- La<sub>4</sub>CoPd (#15): DFT-r2SCAN mean Bader charge (La) 0.84 e, mean Bader charge (Co) -1.45 e, mean Bader charge (Pd) -1.92 e
- Sn2OF5 (C2/m): DFT-r2SCAN mean Bader charge (Sn) 2.52 e, mean Bader charge (O) -1.28 e, mean Bader charge (F) -0.75 e
- LaTaON<sub>2</sub> (#14): DFT-r2SCAN mean Bader charge (La) 2.03 e, mean Bader charge (Ta) 2.71 e, mean Bader charge (O) -1.38 e, mean Bader charge (N) -1.68 e
- CuMn<sub>5</sub>(PO<sub>4</sub>)<sub>4</sub> (#4): r²SCAN+U mean Bader charge (Cu) 1.26 e, mean Bader charge (Mn) 1.60 e, mean Bader charge (P) 3.87 e, mean Bader charge (O) -1.55 e
- Sc<sub>4</sub>PtZn<sub>3</sub> (#47): DFT-r2SCAN mean Bader charge (Sc) 1.51 e, mean Bader charge (Pt) -2.20 e, mean Bader charge (Zn) -1.28 e
- Lu2GeO5 (Pnma): DFT-r2SCAN mean Bader charge (Lu) 2.24 e, mean Bader charge (Ge) 2.50 e, mean Bader charge (O) -1.39 e
- ZrAgZnSn (#47): DFT-r2SCAN mean Bader charge (Zr) 1.35 e, mean Bader charge (Ag) -0.61 e, mean Bader charge (Zn) -0.21 e, mean Bader charge (Sn) -0.53 e
- LaGaSn (#9): DFT-r2SCAN mean Bader charge (La) 1.41 e, mean Bader charge (Ga) -0.54 e, mean Bader charge (Sn) -0.87 e
- Ba2IrPd3Sn4 (P-4m2): DFT-r2SCAN mean Bader charge (Ba) 1.29 e, mean Bader charge (Ir) -1.09 e, mean Bader charge (Pd) -0.81 e, mean Bader charge (Sn) 0.24 e
- V13Pd3 (Amm2): DFT-r2SCAN mean Bader charge (V) 0.30 e, mean Bader charge (Pd) -1.28 e
- Ba<sub>2</sub>HfSe<sub>3</sub>S (#71): r²SCAN+rVV10 mean Bader charge (Ba) 1.50 e, mean Bader charge (Hf) 2.15 e, mean Bader charge (Se) -1.29 e, mean Bader charge (S) -1.29 e
- orthorhombic NH<sub>4</sub>MnF<sub>3</sub> perovskite: r²SCAN+U mean Bader charge (N) -1.18 e, mean Bader charge (H) 0.51 e, mean Bader charge (Mn) 1.65 e, mean Bader charge (F) -0.83 e
- SnGeS2 (Pmn21): r²SCAN+rVV10 mean Bader charge (Sn) 1.04 e, mean Bader charge (Ge) 0.83 e, mean Bader charge (S) -0.94 e
- Hf<sub>2</sub>CAs (#194): DFT-r2SCAN mean Bader charge (Hf) 1.86 e, mean Bader charge (C) -2.22 e, mean Bader charge (As) -1.50 e
- Mn<sub>13</sub>Ga<sub>9</sub> (#12): DFT-r2SCAN mean Bader charge (Mn) 0.30 e, mean Bader charge (Ga) -0.43 e
- NaLi3Ce2Se6 (#12): DFT-r2SCAN mean Bader charge (Na) 0.85 e, mean Bader charge (Li) 0.91 e, mean Bader charge (Ce) 1.84 e, mean Bader charge (Se) -1.21 e
- Ni<sub>7</sub>Ga (#225): DFT-r2SCAN mean Bader charge (Ni) -0.06 e, mean Bader charge (Ga) 0.44 e
- YScAu4Ga2 (R-3m): DFT-r2SCAN mean Bader charge (Y) 1.80 e, mean Bader charge (Sc) 1.67 e, mean Bader charge (Au) -1.03 e, mean Bader charge (Ga) 0.33 e
- GaTiSbO<sub>6</sub> (#102): DFT-r2SCAN mean Bader charge (Ga) 2.06 e, mean Bader charge (Ti) 2.41 e, mean Bader charge (Sb) 3.11 e, mean Bader charge (O) -1.26 e
- BaWN<sub>3</sub> (#1): DFT-r2SCAN mean Bader charge (Ba) 1.50 e, mean Bader charge (W) 2.44 e, mean Bader charge (N) -1.31 e
- Ir3Ga (Imm2): DFT-r2SCAN mean Bader charge (Ir) -0.29 e, mean Bader charge (Ga) 0.87 e
- Sc<sub>3</sub>AgGa<sub>3</sub> (#12): DFT-r2SCAN mean Bader charge (Sc) 1.52 e, mean Bader charge (Ag) -1.00 e, mean Bader charge (Ga) -1.19 e
- ordered Hf<sub>1.5</sub>Zr<sub>1.5</sub>Co<sub>2</sub> (#38): DFT-r2SCAN mean Bader charge (Hf) 0.85 e, mean Bader charge (Zr) 1.23 e, mean Bader charge (Co) -1.55 e
- HfMnPt<sub>6</sub> (#123): DFT-r2SCAN mean Bader charge (Hf) 2.00 e, mean Bader charge (Mn) 1.11 e, mean Bader charge (Pt) -0.52 e
- CuAu (#12): DFT-r2SCAN mean Bader charge (Cu) 0.30 e, mean Bader charge (Au) -0.30 e
- GdCrI<sub>6</sub> (#5): r²SCAN+U+rVV10 mean Bader charge (Gd) 1.86 e, mean Bader charge (Cr) 1.26 e, mean Bader charge (I) -0.52 e
- Mg<sub>8</sub>PdIn<sub>2</sub> (#139): DFT-r2SCAN mean Bader charge (Mg) 1.36 e, mean Bader charge (Pd) -4.38 e, mean Bader charge (In) -3.24 e
- Ba<sub>2</sub>EuO<sub>4</sub> (#139): DFT-r2SCAN mean Bader charge (Ba) 1.55 e, mean Bader charge (Eu) 2.05 e, mean Bader charge (O) -1.29 e
- Sr4SeS3 (P4/mmm): r²SCAN+rVV10 mean Bader charge (Sr) 1.52 e, mean Bader charge (Se) -1.49 e, mean Bader charge (S) -1.53 e
- Y<sub>3</sub>CuAg (#63): DFT-r2SCAN mean Bader charge (Y) 1.18 e, mean Bader charge (Cu) -1.58 e, mean Bader charge (Ag) -1.78 e
- Nb<sub>6</sub>FePt (#200): DFT-r2SCAN mean Bader charge (Nb) 0.50 e, mean Bader charge (Fe) -0.88 e, mean Bader charge (Pt) -2.14 e
- Mo<sub>2</sub>Rh<sub>3</sub>Ir<sub>3</sub> (#38): DFT-r2SCAN mean Bader charge (Mo) 1.13 e, mean Bader charge (Rh) -0.26 e, mean Bader charge (Ir) -0.49 e